Calculated properties

Within r²SCAN on r²SCAN+rVV10 geometries, a C atom (in C5H9O2; bonded to 4 C) of reacted tBuCOOH (split into C5H9O2 (on Si) and H (on O)) on dried amorphous SiO2, with strained, exposed Si and 1.4 free OH per nm² (coverage 0.69 per nm²) (remark: one small patch, and a learned potential made the glass; the surface is metastable, as it has a lower form; other products may be lower) is found to have a ground-state Bader charge of C of 0.08 e, an atoms-in-molecules (AIM) charge on C with the core vacancy present and its charge counted of -0.98 e and a Bader electrons gained by the adsorbate upon core-hole creation (overestimates the charge transfer) of 0.07.